First-principles data

## ZnNiO5As (space group Pnma)
r2SCAN+U results
hole effective mass along a: 1.3 mₑ
hole effective mass along c: 1.5 mₑ
hole effective mass along [010]: 1.6 mₑ

## C8H4KNO2 (space group P21/c)
r2SCAN+rVV10 results
m* of holes at 2° from the a-axis: 3.1 mₑ
hole effective mass along [010]: 12 mₑ
hole effective mass at 2° from the normal to the ab plane: 48 mₑ

## PdCs2I2Cl2 (space group Cmmm)
r2SCAN+rVV10 results
hole effective mass along c: 1.3 mₑ
hole effective mass along a: 2.0 mₑ
hole effective mass along [010]: 7.8 mₑ

## cesium potassium cerium sulfide (CsKCeS3) (space group C2/c)
r2SCAN+rVV10 results
effective mass of holes at 5° to the c-axis: 1.3 mₑ
effective hole mass along a direction tilted 5° from the normal to the b–c plane: 3.8 mₑ
hole effective mass along [010]: 8.7 mₑ

## lead platinum bromide (PbPtBr6) (space group C2/c)
r2SCAN+rVV10 results
hole effective mass along a direction 4° from [10−1]: 3.5 mₑ
hole effective mass along [010]: 5.5 mₑ
hole effective mass along [101]: 7.5 mₑ

## MnFeCrO4 (space group P4122)
r2SCAN+U results
effective mass of holes in the a–b plane: 8.1 mₑ
hole effective mass along c: 3.3 mₑ

## C15H15CuNO5 (space group P21)
r2SCAN+rVV10 results
hole effective mass along a: 7.9 mₑ

## SrPbTeO6 (space group P-31c)
r2SCAN results
effective mass of holes in the a–b plane: 7.7 mₑ
hole effective mass along c: 5.2 mₑ

## cesium holmium sulfide (CsHoS2) (space group P63/mmc)
r2SCAN+rVV10 results
effective mass of holes in the a–b plane: 0.84 mₑ
hole effective mass along c: 11 mₑ

## SnGe3Se4 (space group Pm)
r2SCAN+rVV10 results
effective hole mass along a direction tilted 18° from the normal to the b–c plane: 0.29 mₑ
hole effective mass along [010]: 0.42 mₑ
effective mass of holes at 18° to the c-axis: 1.9 mₑ

## C20H22Cl2N2O6PdS2 (space group P-1)
r2SCAN+rVV10 results
hole effective mass along a: 9.1 mₑ

## chromium tungsten oxide (CrWO4) (space group Cmmm)
r2SCAN+U results
hole effective mass along [010]: 0.54 mₑ
hole effective mass along c: 0.64 mₑ

## MnRbBr2Cl (space group R-3m)
r2SCAN+U+rVV10 results
effective mass of holes in the a–b plane: 2.2 mₑ

## C19H16N4O (space group Cc)
r2SCAN+rVV10 results
hole effective mass along a direction 14° from [101]: 5.9 mₑ
hole effective mass along a direction 17° from [10−1]: 8.0 mₑ
hole effective mass along [010]: 11 mₑ

## calcium actinium hydride (CaAc2H8) (space group Immm)
r2SCAN results
hole effective mass along a: 0.31 mₑ
hole effective mass along c: 0.85 mₑ
hole effective mass along [010]: 1.8 mₑ

## AgNO3 phase II
r2SCAN results
hole effective mass along c: 2.1 mₑ
hole effective mass along [010]: 3.3 mₑ
hole effective mass along a: 3.7 mₑ